DFT results

Within r2SCAN+rVV10, VFrS2 (C2/c) is found to have a VB1–VB2 splitting of 0.00 eV.